Simulation summary

We ran DFT-r2SCAN on CaP<sub>5</sub> (space group No. 2) and found that its calculated density is 2.55 g/cc, its E<sub>coh</sub> per atom is 3.57 eV atom⁻¹ and its electronic DOS g(E<sub>F</sub>) is 0.184 per eV per atom.

When PbWO4 (space group I41/a) (temperature: 300) is calculated with Boltzmann equation in PET-MAD, on a structure that the potential relaxed and DFT didn't, the coherence (tunnelling) conductivity normalised to total κ<sub>L</sub> at 300 K (BTE, MLIP force constants) is 26 %, the proportion of heat-carrying phonon scattering due to 4-phonon interactions at 300 K (Peierls-Boltzmann equation, machine-learning force field) is 17 % and the MLIP-BTE mean free path Λ<sub>50</sub> at 50% thermal conductivity accumulation at 300 K is 3.2 nm.